DFT results

monoclinic Nd$_{2}$W$_{2}$C$_{3}$ (C2/m, no. 12)
functional: r²SCAN, for its lowest face
surface energy: 1.48 J/m²
work function: 3.26 eV

ZnSiSbP (I212121)
functional: r²SCAN
formation energy: -0.14 eV/atom

orthorhombic SrMg$_{2}$O$_{3}$ (Immm, no. 71), zinc in an interstitial position (Zn$_{\mathrm{i}}$)
functional: r²SCAN, against HSE06's band edges
defect's donor level, below the conduction-band bottom: 1.77 eV
defect's acceptor level, above the valence-band top: 4.30 eV
defect's deepest level, from the nearer band edge: 1.77 eV

hexagonal Ta$_{2}$AlC(10$\bar{1}$0) surface (P6$_{3}$/mmc, no. 194)
functional: LDA
surface energy: 2.55 J/m2

trigonal Ba$_{7}$SrBi$_{16}$O$_{48}$ (P$\bar{3}$1m, no. 162)
functional: r²SCAN
density: 6.86 g/cm³
energy above competing phases: 5 meV/atom
cohesive energy: 4.09 eV/atom

rhombohedral Sr$_{3}$Pt$_{2}$ (R$\bar{3}$, no. 148)
functional: r²SCAN+rVV10
net magnetic moment: 0.00 μB/atom

tetragonal Gd$_{2}$Hg(103) surface (I4/mmm, no. 139)
functional: r²SCAN
work function: 3.37 eV

hexagonal Ta$_{3}$SeI$_{7}$ (P6$_{3}$mc, no. 186)
functional: HSE06+D3
formation energy: -0.62 eV/atom

triclinic Zn$_{8}$RhTi$_{7}$N$_{16}$ (P1, no. 1)
functional: r²SCAN
shear modulus: 53 GPa
Young's modulus: 145 GPa

orthorhombic Pb$_{3}$ZrTi$_{2}$O$_{9}$ (Pmm2, no. 25)
functional: r²SCAN+U
volume: 13.6 Å³/atom

BiScS3 (R3c)
functional: DD-r²SCANH with spin-orbit coupling
excess of the least direct gap over the band gap by DD-r2SCANH: 0.03 eV

tetragonal Nd$_{2}$Bi (I4/mmm, no. 139)
functional: r²SCAN+rVV10
remark: 4f moments left out
net magnetic moment: 0.26 μB/atom